With HSE, we obtain for Mo2ReNbSe8 in Pmm2, orthorhombic ((010) in-plane biaxial strain of +3%) a theoretical band gap of 0.0 eV. With r²SCAN, we obtain for Rb3Na3As2 in R-3m a theoretical band gap of 0.5 eV. With WC, we obtain for vacancy-ordered double perovskite TiRb2Cl6 in Fm-3m, cubic a theoretical band gap of 2.1 eV. With r2SCAN+rVV10, we obtain for GeBi2Se4 in R-3m (at 1.5 GPa) a theoretical band gap of 0.5 eV.